Calculations on Co3Ru3Ge2Si (P-62m) with r²SCAN+rVV10 (remark: doubtful: the cell and its end members may not have kept one structure) yield a ΔE_mix vs. P-62m Ru6Ge2Si and P-62m Co6Ge2Si of -44.24 meV per atom.